DFT results

Within GGA-PBE, a freestanding sheet of SnGeRhVTe₆ is found to have a unit cell dimension a of 6.959 Å, a ⟨d_NN⟩ of 2.670 Å and a vertical distance between the top and bottom atoms of 3.403 Å.